Relaxed structures from a DFT study of Zn at the Σ9 (114)[1-10] symmetric tilt grain boundary in fcc Rh

They can include metastable forms and reference structures, such as a clean host or a free molecule. Learned potentials proposed many of the starting structures, and made any amorphous part.

A bicrystal and its third vector (Rh215Zn), relaxed in r2SCAN:
216
Lattice="10.7498 0 0 5.3749 11.4019 0.0019 0 0.004 24.5079" pbc="T T T"
Rh 3.359 2.843 0.064
Rh 6.046 2.841 0.063
Rh 8.735 2.841 0.063
Rh 11.421 2.843 0.064
Rh 6.047 10.68 0.656
Rh 8.734 10.68 0.656
Rh 11.422 10.68 0.66
Rh 14.109 10.68 0.66
Rh 3.359 6.334 1.079
Rh 6.047 6.33 1.079
Rh 8.734 6.33 1.079
Rh 11.422 6.334 1.079
Rh 2.016 1.375 1.725
Rh 4.702 1.374 1.724
Rh 7.39 1.374 1.725
Rh 10.079 1.374 1.724
Rh 2.015 4.124 2.222
Rh 4.701 4.126 2.223
Rh 7.39 4.126 2.218
Rh 10.078 4.126 2.224
Rh 6.046 8.625 2.242
Rh 8.733 8.625 2.242
Rh 11.421 8.626 2.243
Rh 14.107 8.626 2.243
Rh 6.046 11.061 3.194
Rh 8.735 11.061 3.194
Rh 11.42 11.065 3.2
Rh 14.11 11.065 3.199
Rh 4.702 6.621 3.372
Rh 7.39 6.622 3.373
Rh 10.079 6.621 3.372
Rh 12.765 6.621 3.374
Rh 3.359 2.267 3.843
Rh 6.048 2.272 3.839
Rh 8.733 2.272 3.838
Rh 11.422 2.267 3.843
Rh 4.704 9.165 4.445
Rh 7.39 9.162 4.45
Rh 10.076 9.165 4.445
Rh 12.765 9.167 4.448
Rh 6.047 4.727 4.649
Rh 8.732 4.727 4.649
Rh 3.358 4.727 4.654
Rh 11.421 4.727 4.654
Rh 2.016 0.374 5.324
Rh 4.709 0.377 5.319
Rh 7.391 0.378 5.326
Rh 10.072 0.377 5.319
Rh 6.043 7.221 5.626
Rh 8.739 7.221 5.626
Rh 11.423 7.228 5.627
Rh 14.107 7.228 5.627
Rh 2.015 2.848 6.131
Rh 4.706 2.853 6.121
Rh 7.39 2.853 6.13
Rh 10.074 2.853 6.121
Rh 6.048 9.88 6.632
Rh 8.733 9.88 6.632
Rh 11.42 9.88 6.633
Rh 14.111 9.88 6.633
Rh 4.705 5.328 6.921
Rh 7.39 5.326 6.925
Rh 10.076 5.328 6.921
Rh 12.765 5.322 6.928
Rh 0.67 0.975 7.585
Rh 3.362 0.976 7.585
Rh 6.045 0.977 7.597
Rh 8.737 0.976 7.597
Rh 4.705 7.941 7.813
Rh 7.391 7.928 7.809
Rh 10.076 7.942 7.813
Rh 12.766 7.935 7.812
Rh 3.359 3.432 8.396
Rh 6.041 3.431 8.404
Rh 8.739 3.431 8.403
Rh 11.422 3.433 8.397
Rh 7.391 10.495 8.883
Rh 10.07 10.494 8.887
Rh 12.765 10.492 8.887
Rh 15.46 10.494 8.887
Rh 3.359 6.042 9.058
Rh 6.045 6.036 9.055
Rh 8.736 6.036 9.055
Rh 11.422 6.042 9.058
Zn 2.016 1.575 10.04
Rh 7.391 1.578 10.031
Rh 6.05 8.48 10.016
Rh 8.733 8.479 10.016
Rh 11.42 8.483 10.015
Rh 14.112 8.483 10.015
Rh 4.684 1.574 10.061
Rh 10.099 1.574 10.061
Rh 4.696 4.316 10.518
Rh 7.391 4.313 10.516
Rh 10.085 4.316 10.518
Rh 12.766 4.316 10.518
Rh 6.047 10.757 11.194
Rh 8.735 10.756 11.195
Rh 11.419 10.765 11.185
Rh 14.112 10.764 11.185
Rh 3.359 6.418 11.594
Rh 6.048 6.414 11.587
Rh 8.732 6.414 11.587
Rh 11.421 6.418 11.594
Rh 3.357 2.875 12.206
Rh 6.042 2.876 12.201
Rh 8.737 2.875 12.201
Rh 11.422 2.874 12.205
Rh 4.697 8.542 12.328
Rh 7.39 8.544 12.325
Rh 10.083 8.542 12.328
Rh 12.765 8.558 12.32
Rh 2.015 0.724 12.906
Rh 4.703 0.732 12.912
Rh 7.39 0.735 12.902
Rh 10.077 0.732 12.911
Rh 4.707 5.093 13.346
Rh 7.391 5.085 13.341
Rh 10.074 5.094 13.346
Rh 12.765 5.075 13.334
Rh 6.045 10.032 13.976
Rh 8.735 10.032 13.976
Rh 11.421 10.038 13.976
Rh 14.108 10.038 13.976
Rh 2.016 2.786 14.498
Rh 4.704 2.789 14.501
Rh 7.39 2.789 14.497
Rh 10.077 2.789 14.501
Rh 6.048 7.284 14.49
Rh 8.734 7.284 14.491
Rh 11.422 7.29 14.487
Rh 14.11 7.29 14.486
Rh 4.703 0.348 15.449
Rh 7.391 0.349 15.446
Rh 10.078 0.348 15.449
Rh 2.016 0.343 15.454
Rh 3.358 4.79 15.634
Rh 6.048 4.79 15.636
Rh 8.734 4.79 15.636
Rh 11.424 4.79 15.634
Rh 4.702 9.144 16.101
Rh 7.391 9.141 16.096
Rh 10.08 9.144 16.101
Rh 12.766 9.145 16.098
Rh 3.359 2.244 16.7
Rh 6.045 2.245 16.698
Rh 8.736 2.245 16.698
Rh 11.422 2.244 16.701
Rh 4.702 6.684 16.913
Rh 7.39 6.684 16.914
Rh 10.077 6.684 16.912
Rh 12.764 6.685 16.91
Rh 6.045 11.032 17.58
Rh 8.734 11.031 17.58
Rh 11.422 11.032 17.581
Rh 14.108 11.032 17.581
Rh 2.016 4.185 17.886
Rh 4.703 4.185 17.886
Rh 7.391 4.183 17.887
Rh 10.078 4.185 17.886
Rh 6.046 8.56 18.383
Rh 8.734 8.56 18.383
Rh 11.422 8.56 18.384
Rh 14.108 8.56 18.384
Rh 2.015 1.531 18.883
Rh 4.703 1.531 18.883
Rh 7.39 1.533 18.881
Rh 10.076 1.531 18.883
Rh 3.36 6.088 19.184
Rh 6.047 6.088 19.185
Rh 8.734 6.088 19.185
Rh 11.421 6.088 19.184
Rh 7.391 10.436 19.852
Rh 10.078 10.436 19.854
Rh 12.766 10.436 19.854
Rh 15.454 10.436 19.854
Rh 3.359 3.471 20.067
Rh 6.046 3.471 20.067
Rh 8.734 3.471 20.068
Rh 11.421 3.471 20.067
Rh 4.702 7.976 20.665
Rh 7.389 7.976 20.665
Rh 10.077 7.976 20.665
Rh 12.764 7.977 20.665
Rh 0.672 0.926 21.135
Rh 3.358 0.927 21.135
Rh 6.046 0.926 21.136
Rh 8.734 0.926 21.137
Rh 4.702 5.369 21.315
Rh 7.39 5.369 21.315
Rh 10.078 5.369 21.315
Rh 12.765 5.37 21.315
Rh 2.015 2.931 22.269
Rh 4.702 2.931 22.269
Rh 7.39 2.93 22.269
Rh 10.078 2.931 22.269
Rh 6.045 9.833 22.285
Rh 8.734 9.833 22.285
Rh 11.421 9.831 22.285
Rh 14.107 9.83 22.285
Rh 3.36 7.084 22.784
Rh 6.047 7.085 22.783
Rh 8.734 7.085 22.783
Rh 11.421 7.084 22.784
Rh 2.016 0.636 23.428
Rh 4.703 0.636 23.429
Rh 7.39 0.637 23.43
Rh 10.078 0.636 23.429
Rh 4.703 4.987 23.852
Rh 7.39 4.987 23.852
Rh 10.078 4.987 23.852
Rh 12.766 4.988 23.852
Rh 4.703 8.551 24.447
Rh 7.39 8.551 24.446
Rh 10.078 8.551 24.447
Rh 12.766 8.554 24.445

A bicrystal and its third vector (Rh53Zn), relaxed in r2SCAN:
54
Lattice="2.6874 0 0 0 11.4019 0.0067 0.0001 0.0144 24.5426" pbc="T T T"
Rh 0.672 2.844 0.058
Rh 0.672 10.687 0.657
Rh 0.672 6.342 1.078
Rh 2.016 1.378 1.718
Rh 2.016 4.135 2.206
Rh 0.673 8.636 2.246
Rh 0.672 11.07 3.199
Rh 2.016 6.63 3.372
Rh 0.672 2.28 3.829
Rh 2.016 9.171 4.458
Rh 0.672 4.734 4.643
Rh 2.016 0.37 5.315
Rh 0.672 7.229 5.629
Rh 2.016 2.856 6.114
Rh 0.672 9.885 6.654
Rh 2.016 5.34 6.919
Rh 0.672 0.987 7.569
Rh 2.016 7.936 7.827
Rh 0.672 3.422 8.369
Rh 2.016 10.524 8.917
Rh 0.672 6.025 9.054
Rh 0.672 8.485 10.036
Zn 2.015 1.57 10.064
Rh 2.016 4.272 10.499
Rh 0.672 10.714 11.257
Rh 0.672 6.388 11.572
Rh 0.672 2.902 12.247
Rh 2.016 8.498 12.367
Rh 2.016 0.743 12.924
Rh 2.016 5.138 13.381
Rh 0.672 10.048 13.989
Rh 2.016 2.814 14.519
Rh 0.672 7.308 14.549
Rh 2.016 0.366 15.474
Rh 0.672 4.805 15.671
Rh 2.016 9.168 16.128
Rh 0.672 2.264 16.722
Rh 2.016 6.705 16.946
Rh 0.672 11.058 17.606
Rh 2.016 4.201 17.92
Rh 0.672 8.584 18.416
Rh 2.016 1.556 18.91
Rh 0.672 6.108 19.217
Rh 2.016 10.459 19.881
Rh 0.672 3.496 20.1
Rh 2.016 7.998 20.693
Rh 0.672 0.951 21.163
Rh 2.016 5.394 21.351
Rh 2.016 2.955 22.3
Rh 0.672 9.855 22.316
Rh 0.672 7.113 22.816
Rh 2.016 0.656 23.455
Rh 2.016 5.013 23.887
Rh 2.016 8.579 24.482
